- SrCu2In2 (I4/mmm): r2SCAN D(E) averaged from about 0.2 eV below to about 0.2 eV above EF 0.465 states/eV per atom
- NbWGe (P-62m): r2SCAN room-temperature resistivity 87.2 uOhm cm